Computed values

monoclinic HfO2 (P21/c), interstitial Ir, net spin 1 μB at charge +4 and 0 μB at charge +3 by DD-r2SCAN (remark: an unsure charge correction) → (4+/3+) CTL above the VBM 1.20 eV, (4+/3+) CTL below the CBM 5.38 eV
an adatom of Si on free-standing monolayer 2H-MoTe2 by hybrid DFT (HSE06) (remark: the same atoms are lower as another defect; such values missed their lab check) → (0/−) CTL above the VBM 1.32 eV, (0/−) CTL below the CBM 0.25 eV, ε(0/-1) − E_vac -3.90 eV